Calculated properties

r²SCAN+rVV10 predicts that the reaction O-H* + O-SiMe2Cl* → (O)2SiMe2* + HCl (later ligand exchange; following O-H* + SiMe2Cl2 → O-SiMe2Cl* + HCl; the grafted Si is bonded to one O of the surface) on amorphous SiO2 with 4.1 OH per nm² (1.45 nm² cell) (remark: one patch of a glass that a learned potential made) has a d_Si-O (new bond, final state) of 1.68 angstrom and a d_H-O (new bond, final state) of 0.97 angstrom. r²SCAN+rVV10 predicts that Cl-substituted m-WO3(001), initially bare, with 0.9 O per nm² removed and 2 Cl added for each (1.08 nm² supercell) has a mean QTAIM (Bader) atomic charge of added Cl bonded to 1 W of -0.50 e and a mean Cl-W bond length for added chlorine bonded to 1 W of 2.325 angstrom. ωB97M-V/SMD//B3LYP-D4 gives the aqueous cleavage of the Ge-H bond of GeH(SiH3)2-H (a cluster model of SiGe) by NH2O⁻ (3 further explicit waters, etchant at 1 mol/L, direct path with no adduct) (remark: this method missed its lab check; ωB97M-V's barriers for Ge and SiGe are far above those from measured etch rates) a free energy of activation ΔG_act (25 °C, max. rise from reactants or any prior minimum) of 122.5 kJ/mol, a base-10 logarithm of the per-bond Eyring rate in s⁻¹ at 25 °C and an etchant concentration of 1 mol L⁻¹ of -8.7 and a log k2 (Eyring, per bond, k2 in M⁻¹ s⁻¹, 25 °C, infinite dilution) of -8.7. r²SCAN+rVV10 predicts that a single Pd adatom on Cu(110) has an energy change upon incorporation by exchange with a surface atom of -0.054 eV. HSE06-D3(BJ)//r²SCAN+rVV10 gives the reaction Sc* + 3 F* + 2 HCOOH(g) → Sc vacancy + ScF(HCOO)2(g) + 2 HF(g) at a top Sc atom (originally bonded to 6 F) on ScF3(100) surface at a six-coordinate site (1.62 nm² supercell) (remark: r2SCAN+rVV10 missed its lab check on which materials etch; includes a rearrangement of the surface; the vacancy's form may be peculiar to r2SCAN+rVV10) a ΔE_rxn per atom removed (overall reaction) of 4.61 eV. r²SCAN+rVV10//rev-vdW-DF2 predicts that the reaction Si3H8* → SiH3SiH2* + SiH3* on Si-terminated IrSi(011) (axes b < a < c) precovered with 4.4 PF3 per nm² (1.57 nm² cell) (remark: the same calculation in rev-vdW-DF2 missed its lab check on clean surfaces' barriers; the surface itself rearranges; a bond is so stretched that an adsorbate may be little more than its pieces; an adsorbed state may be short-lived; further bonds break past the saddle) has an activation barrier for the back reaction starting from separately adsorbed products of 2.97 eV. HSE06 on r²SCAN+rVV10 geometries gives layered hexagonal (held flat) BeO with Mg on 25% of the cation sites (stress-free, one quasi-random Be36Mg12O48 cell) (remark: not checked against measurements) a ΔE relative to wurtzite of 228.4 meV per formula unit. optB88-vdW//rev-vdW-DF2 gives HI* decomposition into H* and I* on the Al-terminated (110) surface of D0₂₃-structured ZrAl3 (remark: not checked against measurements) an energy of reaction with all species adsorbed separately of -1.90 eV. harmonic transition-state theory on r²SCAN+rVV10//rev-vdW-DF2 predicts that the reaction Ru(cymene)(tmm)* + O* → Ru(CH2C(CH)CH2)(cymene)* + OH* on Ru(0001) precovered with 7.5 O per nm² (1.59 nm² cell, cymene: p-cymene, tmm: trimethylenemethane) (remark: the same calculation in rev-vdW-DF2 missed its lab check on clean surfaces' barriers; may be too fast, as any rise to the separated fragments isn't counted) has a base-10 logarithm of the per-site forward rate constant in s⁻¹ at 200 °C and unit coverages of 4.4, a base-10 logarithm of the per-site forward rate constant in s⁻¹ at 300 °C and unit coverages of 5.9 and a base-10 logarithm of the per-site forward rate constant in s⁻¹ at 400 °C and unit coverages of 6.9. DFT-r2SCAN predicts that Cu diffusion along the Σ5 (310)[001] symmetric tilt grain boundary in fcc Ir (remark: this method missed its lab check) has a substitutional Cu energy relative to the most stable Cu site there of 0.00 eV, a relative energy of the substitutional Cu–vacancy pair on Ir sites, referenced to the most stable Cu state there of 1.29 eV and an energy of the Cu interstitial/interstitialcy relative to the lowest-energy Cu configuration there of 0.52 eV. r²SCAN on r²SCAN+rVV10 geometries gives a C atom (in C2H5S; bonded to 3 H and C) of reacted EtSH (split into C2H5S (on Al) and H (on O)) on bare, unpassivated amorphous Al2O3 (at a coverage of 0.90/nm²) (remark: one small patch, and a learned potential made the glass; other products may be lower) a ground-state QTAIM charge of C of 0.03 e, a net Bader charge of the core-ionized carbon atom, core-hole charge included of -1.11 e and a Bader electrons gained by the adsorbate upon core-hole creation (overestimates the charge transfer) of 0.07. DFT-HSE06 gives the Mg-P pair (MgSi–PC) in 4H-silicon carbide in P63mc, no. 186 (on the quasi-cubic site of C and the quasi-cubic site of Si, net spin 1 μB at charge 0 and 0 μB at charge -1) a ΔQ in the one-dimensional configuration coordinate diagram (0/-1) of 0.88 amu^½ Å and a maximum atomic displacement between charge states 0 and -1 of 0.07 angstrom. r²SCAN+rVV10 with HSE06 band edges predicts that Au on Al's site in In3AlAs4 in P-43m (an ordered alloy, in the growth that favours it most, with chemical potentials relative to the elements of 0 eV for Au and -1.19 eV for Al) (remark: the defect may not keep this charge in a larger cell; not checked against measurements) has a defect formation energy at the valence band maximum (q = +3) of 2.29 eV and a defect formation energy at the valence band maximum (q = +2) of 1.66 eV. PW6B95-D3(BJ)//ωB97X-D3(BJ) gives the product complex of the gas-phase abstraction Rh(C2H4)2(acac) + O → Rh(CH3C(O)CHC(CH2)O)(C2H4)2 + OH (triplet; acac: acetylacetonate) (remark: not checked against measurements) a ΔH(298 K) relative to separated reactants of -147.1 kJ/mol. LAK on r²SCAN geometries gives an In atom (neighbours O at 2.05, 2.08, 2.18 and 2.24 Å; H at 2.23 Å; nearest metal In at 3.13 Å; 1.89 Å from the defect) at an O vacancy with one H 3.6 Å away (charge 0; as H on metal; the missing O was bonded to 1 In, 1 Ga and 1 Zn; the metals nearest to the vacant site are In at 1.9 Å, In at 2.0 Å, In at 2.1 Å, In at 3.3 Å and In at 3.8 Å) in a-InGaZnO (In:Ga:Zn = 2:1:2) (remark: a learned potential made the glass; this form is never the stable one in HSE06) a s-channel spin population in the atom's projector augmented-wave sphere of 0.024 electrons, an atomic p spin population (PAW sphere) of 0.045 electrons and a d contribution to the atomic spin moment inside the PAW sphere of 0.018 electrons. PBE0-D3(BJ)/SMD//B3LYP-D4 predicts that the aqueous reaction Zr(OSiH3)2(OH)-OSiH3 + F⁻ (Zr–O cleavage, Zr silicate cluster model) (with 3 extra explicit water molecules and 1 M etchant, route where the new group first attaches to the metal) (remark: this method missed its lab check; the change with temperature is unreliable; the metal has fewer neighbors than in many solids, so may react far more easily than its film; the metal may hold too few waters; ωB97M-V's barriers on metals are below measured ones; forms with a further bridge, which can be much lower, were left out) has a base-10 logarithm of the per-bond Eyring rate in s⁻¹ at 80 °C and an etchant concentration of 1 mol L⁻¹ of 5.7. PBEsol on HSE06 geometries predicts that the Be-Zn pair (BeGa–ZnGa) in wurtzite gallium nitride (charge -1, spin 1/2, about C1 symmetry, nucleus: Ga with 4 N at 1.95 to 1.97 Å, 4.59 Å from the atom with the most spin) (remark: the sign means little, as η is near 1) has a ⁶⁹Ga quadrupolar coupling constant CQ of 6.23 MHz. r²SCAN ΔSCF on r²SCAN+rVV10 geometries predicts that a C atom (in C11H19O2; bonded to O and 2 C; one of 2 alike) of reacted 2,2,6,6-tetramethyl-3,5-heptanedione (enol) (split into C11H19O2 (on Hf) and H (on O)) on hydroxylated monoclinic HfO2(-111), with 2.3 terminal OH and 2.3 bridging OH per nm² (coverage 0.57 per nm²) (remark: not checked against measurements; other products may be lower) has a core-level C 1s binding-energy shift (relative to C bonded to O and 2 C in gaseous Hthd, a mean over 2 such atoms) of -0.35 eV, an initial-state part of the C 1s shift (relative to C bonded to O and 2 C in gaseous Hthd, a mean over 2 such atoms) of 0.88 eV and a final-state (screening) part of the C 1s shift (relative to C bonded to O and 2 C in gaseous Hthd, a mean over 2 such atoms) of -1.23 eV. r²SCAN-D4//ωB97X-D3(BJ) predicts that the gas-phase silylation NbCp(CO)4 + SiH4 → Nb(SiH3)(CO)4 + CpH (remark: not checked against measurements; an atom bridges the metal and another atom in the product) has an enthalpy change of the reaction at 298 K of 250.1 kJ/mol. DFT-r2SCAN gives polar orthorhombic (Pca21) HfO2 with uncompensated vacancies on 3.12% of the O sites ((001) film at +2% biaxial strain, Hf32O62 cell, uniform polarization reversal through the tetragonal structure) (remark: not checked against measurements; the tetragonal structure is no minimum here, so the path may pass by others) an energy of the switched state relative to the initial state, with the dopant sites unchanged of 0.0 meV per formula unit and a ferroelectric polarization Ps along c, half of the total reversal 2P_s of 45.8 μC/cm2. r²SCAN+rVV10 gives N-doped Pca2₁ HfO2 with N substituting on 3.12% of the anion sublattice and compensating O vacancies on 1.56% of O sites ((001) film, -2% biaxial strain, Hf32O61N2 supercell, uniform polarization reversal via the tetragonal phase) (remark: this method missed its lab check; real films switch at far lower fields) an intrinsic coercive field for forward switching, from the steepest slope of the energy path of 17.5 MV/cm and an ideal coercive field from the steepest point of the switching energy profile, backward of 14.2 MV/cm. DFT-r2SCAN gives an In atom (bonded to 5 O and 1 H; to 6 O without the defect; 2.13 Å from the defect) at an O vacancy holding one H (charge -1; as H on metal; the missing O was bonded to 3 In and 2 Zn; nearest metals In at 1.8 Å, Zn at 2.1 Å, In at 2.3 Å, In at 2.8 Å and Zn at 2.9 Å) in non-crystalline In-Zn oxide of metal composition In:Zn = 1:2 (remark: not checked against measurements; a learned potential made the glass; it may ionize in a larger cell; metals trap two of the electrons, and in HSE06 such forms are almost never as stable as charge +1; without the cell's charged background, about 0.2 eV higher per unit of positive charge; with the core hole its sign may differ) an initial-state chemical shift of the In 1s binding energy from its mean in the defect-free film of 0.23 eV and an In 1s binding energy shift in the initial-state approximation, relative to the same atom without the defect of 0.59 eV. r²SCAN ΔSCF on r²SCAN+rVV10 geometries predicts that a C atom (bonded to 3 H and C; one of 3 alike) of intact adsorbed tBuNH2 on clean NiSi(010) slab (Miller indices referred to the Pnma cell with b shortest) (at a coverage of 0.89/nm²) (remark: not checked against measurements; the thin slab distorts; the surface is metastable, as it has a lower form) has a core-level C 1s binding-energy shift (relative to C bonded to 3 H and C in gaseous tBuNH2, after adding the adsorbate-free surface's work function) of -0.51 eV, an initial-state part of the C 1s shift (relative to C bonded to 3 H and C in gaseous tBuNH2, after adding the adsorbate-free surface's work function) of 1.69 eV and a final-state (screening) part of the C 1s shift (relative to C bonded to 3 H and C in gaseous tBuNH2, after adding the adsorbate-free surface's work function) of -2.20 eV. optB88-vdW//rev-vdW-DF2 gives SiH3N(CH3)2* → N(CH3)2* + SiH3* on C54-TiSi2(111) (Si-terminated) with 8.8 CH3/nm² preadsorbed (supercell area of 1.36 nm²) (remark: the same calculation in rev-vdW-DF2 missed its lab check on clean surfaces' barriers; the barrier may be far too high, as the path may not begin at the reactant's lowest pose; the surface itself rearranges; the layer rearranges into a higher form than its reference, and a lower one may exist; may include a further rebuilding of the surface; the barrier may be far too high, as the top wasn't joined to the reactant; no saddle, as the path falls straight to the products) a maximum energy along the proposed reaction path, relative to the gas-phase reactant of 1.96 eV.